Calculated properties

Formula  Space group  Case  Theory  Result
NiVB  P6̄2m  -  r²SCAN  shear elastic modulus 161 GPa; modulus of elasticity in tension 404 GPa
MgV3O4  Pm-3m  -  r2SCAN+U  maximum on-site magnetic moment 2.20 μB; μ_0M_s 0.00 T; energy advantage of parallel spin alignment over the best alternative arrangement -266 meV per magnetic atom
NbCo2As3  Pnma  -  r2SCAN+rVV10  atomic volume 14.7 Å^3/atom
TiP₂Se₆  Fdd2  -  r2SCANh  E_form -0.55 eV atom⁻¹
AlSiNSeF2  Pm  -  r2SCAN+rVV10  E_form -2.23 eV atom⁻¹
GeTaSe₄  Pm  -  r2SCAN+rVV10  calculated density 6.45 g cm⁻³; formation energy ΔEcp relative to the most competing phases 42 meV/atom; cohesive energy per atom 4.45 eV atom⁻¹; DOS at EF 0.14 per eV per atom
Mo₄VSc₂MnNi₂Li₆O₁₆  P222  -  r2SCAN+U  E_form -2.25 eV atom⁻¹
SrLa2NiTe5  P4/nmm  -  r²SCAN  net spin moment 0.00 μB/atom
BeHg₃S₄  P2/c  -  r2SCAN+rVV10  net spin moment 0.00 μB/atom
CoGe  P2₁/c  (101̄)-oriented surface  r²SCAN  E_vac − EF 4.45 eV
Rh₂MnLi₂O₅  P3m1  -  r2SCAN+U  stabilization energy of the most stable spin configuration found, collinear or not, relative to the trial's own configuration 18.3 meV per magnetic atom; energy gain of noncollinear order at fixed geometry 27.5 meV per magnetic atom; spin-spin angle θij of the nearest noncollinear pair 120 degrees; energy lowering from the most stable collinear to a non-collinear spin structure 18.3 meV per magnetic atom; E(lowest coplanar or collinear) − E(noncoplanar) 0.0 meV per magnetic atom; EFM − E_min (minimum over collinear and non-collinear orders) 222 meV per magnetic atom
BPSe3  P-3  -  r2SCAN+rVV10  E_form -0.21 eV atom⁻¹